Computed values

crystal; space group; system; method; remark; result
Rh3Al; P4/mbm; neutral Rh vacancy (13-fold site), 32-atom cell, Al-rich; PBEsol; -; ΔEf 1.48 eV
intermetallic AgAl5; P4/mmm; substitutional Cd on the Al site (site 1 of 3), 1 of 20 replaced; LDA; doubtful: it includes the strain energy of another functional's geometry; substitutional energy 0.64 eV
Heusler AlCo2Nb (110) surface; -; 8.3 Å thick layer; PBEsol; -; "near-Fermi-level density of states (DOS, window half-width ≈ 0.2 eV) 0.828 states/eV per atom; DOS spin polarization near EF 8.98 %; maximum local spin moment 0.469 Bohr magnetons"
intermetallic RuNi (11-20) surface; P3m1; 3.9 Å thick layer; HSE06; doubtful; work function φ 4.13 eV
barium copper aluminum silicide BaCuAlSi2; I-4m2; (100) surface plane, 8.7 Å thick layer; PBEsol; -; work function φ 3.40 eV
AgCu4Zn8; C2/m; neutral Zn vacancy (site 3 of 4), 26-atom cell, from the pure elements; PET-OMat-S (machine-learned potential); -; ΔEf 0.85 eV
intermetallic Mg4MnPd5; P4/mmm; -; HSE12s; "not the ground state; doubtful"; near-Fermi-level density of states (DOS, window half-width ≈ 0.2 eV) 0.306 states/eV per atom
Ti5Ga2Sn; Fmmm; neutral Ti vacancy (site 1 of 3), 32-atom cell; PBEsol; -; "average outward displacement of the defect's nearest neighbors -0.002 Å; greatest distance moved by any host atom 0.120 Å"
intermetallic Ag2Cu7Al3 (010) surface; Imm2; 11.1 Å thick layer; PBEsol; -; surface energy γ 1.88 J/m^2
intermetallic Ir3Ni; I4/mmm; -; MACE-MPA-0 (machine-learned potential); -; V/N 13.7 Å^3/atom
aluminum tin oxide Al2Sn4O11; P-1; -; rev-vdW-DF2; -; formation energy -2.06 eV/atom
VMo3S6Se2; P-6m2; -; r2SCAN+rVV10; -; calculated highest occupied to lowest unoccupied eigenvalue gap 0.159 eV
ordered CaZn2In0.5Ga1.5; P-4m2; substitutional Mg on the In site, 1 of 4 replaced; HSE06; doubtful; substitutional energy 0.17 eV
intermetallic TiRhCu4; F-43m; substitutional Nb on the Ti site, 1 of 4 replaced; PET-OMAD-S (machine-learned potential); -; substitutional energy 0.38 eV
intermetallic YScPd2; Fm-3m; neutral Pd on the Y site, 32-atom supercell, elemental reference states; PET-OMat-S (machine-learned potential); -; ΔEf 0.73 eV
barium titanium vanadium oxide BaTiV2O8; P-3m1; substitutional Br on the O site (1-fold site), 1 of 24 replaced; r²SCAN; doubtful: the run may have ended in a false, metastable or unconverged electronic or spin state; maximum local spin moment 0.500 Bohr magnetons
intermetallic MgLaPt2Al2; P-3m1; -; r²SCAN; -; "unit-cell edge length a 4.375 Å; c-axis lattice parameter 7.158 Å; density 8.502 g/cm3; ⟨dNN⟩ 2.709 Å; shortest nearest-neighbor distance 2.534 Å"
Fe2PtNi; I-4m2; (100) surface, 5.5 Å film; PBEsol+DMFT; -; calculated band gap 0.00 eV
intermetallic ZrRuIn; -; (010) film, film thickness ca. 12 Å, Miller indices {001} in the underlying tetragonal lattice, Cd substitution at the outermost In positions; r²SCAN; -; calculated band gap 0.00 eV
intermetallic WNi3Zn2 (110) surface; P4/mmm; 5.6 Å thick layer; PBEsol; -; work function φ 4.63 eV
manganese chromium aluminum boride Mn3CrAl4B4; Cm; -; r²SCAN; -; calculated band gap 0.00 eV
In3BiSb2Te9; Cm; sheet, 1 ML; r2SCAN+rVV10+SOC; doubtful; electron affinity χ 4.83 eV
Rb2HOCl (100) surface; P2_1/m; 12.5 Å thick layer; TASK; doubtful: the result may have an error that comes from the set-up or the analysis; calculated band gap 4.17 eV
francium tin bromide FrSnBr3; Pm-3m; substitutional Al on the Sn site, 25% Al-doped; DD-r2SCANH; -; calculated highest occupied to lowest unoccupied eigenvalue gap 0.000 eV